{"formula": "SrGe2I6", "sg": "C2/m, #12", "xc": "r2SCAN+rVV10", "electron effective mass [m0]": 0.47}
{"formula": "Ca3Ag2Ga", "sg": "P4/mmm, #123", "xc": "PET-OMAD-S (machine-learned potential)", "E_f [eV atom⁻¹]": -0.34}
{"formula": "Pd2Au8Al", "sg": "C2/m, #12", "case": "(100) surface plane, 20.7 Å thick film", "xc": "HSE", "remark": "doubtful: it includes the strain energy of another functional's geometry", "specific surface energy [J/m2]": 1.21}
{"formula": "UFe4Al8", "sg": "C2/m, #12", "case": "In atom occupying an Al lattice site (In(Al)) (12-fold site), substituted fraction x = 1/16", "xc": "GGA-PBEsol", "DOS near EF (about ±0.4 eV) [states/eV per atom]": 0.974, "degree of spin polarisation around EF [%]": 21.68, "net magnetic moment of the simulation cell (spin only) [μ_B]": 13.04, "max. atomic spin moment ms [μ_B]": 1.374}
{"formula": "Sr2Ir2CuSi3", "sg": "Amm2, #38", "case": "neutral Cu on the Si site (Cu(Si)) (next to 4 Ir and 1 Si), 32-atom supercell, referenced to the pure elements", "xc": "HSE", "remark": "doubtful: it includes the strain energy of another functional's geometry", "E_form [eV]": 2.15}
{"formula": "Sc5Co2In4", "sg": "Pbam, #55", "xc": "r2SCAN+rVV10", "E_f [eV atom⁻¹]": -0.50}
{"formula": "AgSn5Sb4", "sg": "Fmmm, #69", "xc": "r²SCAN", "a [angstrom]": 6.047, "lattice parameter b [angstrom]": 6.094, "lattice parameter c [angstrom]": 30.40}
{"formula": "Ga2Te4Se", "sg": "C2/m, #12", "xc": "DFT-LDA", "hole effective mass mh* harmonically averaged over directions [m0]": 0.250}